Computed values

r2SCAN predicts that the (100) surface of Zr2TiN [Immm] (9.9 Å film) has a ⟨dNN⟩ of 2.117 angstrom, a slab thickness between the outermost nuclei of 8.355 angstrom and a separation of the closest pair of atoms of 2.042 angstrom.
MS-B86bl predicts that Ti4In2C [I41/amd] (remark: doubtful: it includes the strain energy of another functional's geometry) has a formation energy per atom of -0.48 eV atom⁻¹.
HSE06 predicts that substitutional iodine on the selenium site (ISe) (site 1 of 2) in BeCdSe2 [Pna21, No. 33] (site fraction 1/16) (remark: doubtful: a missing or small moment may come from starting with too little spin, or none) has a ΔE_sub of 2.59 eV.
PET-OMat-S (machine-learned potential) gives substitutional selenium on the arsenic site (SeAs) (next to 1 Al and 3 Ga) in Ga3Al2As3Sb2 [Cm, No. 8] (site fraction 1/9) a ΔE_sub of -0.16 eV.
r2SCAN predicts that a neutral missing tellurium atom (VTe) in Ag2HgSnTe4 [I-42m, No. 121] (pure-element reservoirs, 32-atom supercell) has a defect formation energy of 1.06 eV.
WC predicts that TaGe2 [P6222] has a density of states within about 0.4 eV of the Fermi energy of 0.322 states/eV per atom.
HSEsol predicts that substitutional lithium on the zinc site (LiZn) in TiZnIn2 [P4/mmm, No. 123] (site fraction 1/8) has a density of states within about 0.4 eV of the Fermi energy of 0.269 states/eV per atom.
r2SCAN gives KBiS2 [P-3m1, No. 164] a lattice parameter along the a axis of 4.096 angstrom and a unit-cell edge length c of 7.590 angstrom.
HSE06 gives the (0001) surface of Ir2CuAl4 [R-3m] (13.3 Å film) (remark: doubtful: the k-mesh, or the interpolation on it, may be too coarse) a density of states within about 0.2 eV of the Fermi energy of 0.176 states/eV per atom.
r2SCAN+D3(BJ) predicts that a (110)-oriented surface of Al3PAsSb [C2221, No. 20] (11.0 Å thin film) has an IP of 4.46 eV.
BLYP gives a (001)-oriented surface of RbReO4 [I41/a, No. 88] (16.2 Å thin film) a CBM depth below vacuum of 2.98 eV.
HSE06 gives a slab cut parallel to the (10-10) plane of Mg6La2Ge3 (≈7-Å-thick layer with the outermost Ge substituted by Si, indices in the ordered crystal's lattice basis) a work function of 3.75 eV.
SevenNet-0 (machine-learned potential) gives SrZnCl4 [I41/a, No. 88] a mean atomic volume of 26.5 Å3/atom.
r2SCAN predicts that a (001)-oriented surface of orthorhombic perovskite NaCoF3 (10.7 Å thin film) (remark: not the ground state) has a surface energy of 0.62 J m-2.
HSE06 gives Al3BP3As [Pmm2, No. 25] a mean atomic volume of 18.6 Å3/atom.
rVV10 gives a 2D form of VSb3Se8 [R-3m, No. 166] (2-layer) a maximum site-projected spin moment of 1.094 μ_B.